{"formula": "Ge4SiTe5", "sg": "R3m", "xc": "r2SCAN+rVV10", "ΔEf [eV/atom]": 0.00}
{"formula": "CsInSeO3Br2", "sg": "P-1", "xc": "HSE06", "ΔEf [eV/atom]": -1.28}
{"formula": "YTb4N3", "sg": "R-3m", "xc": "r2SCAN", "ΔEf [eV/atom]": -1.42}
{"formula": "TaTiNdO6", "sg": "C2", "xc": "r2SCANh", "ΔEf [eV/atom]": -3.46}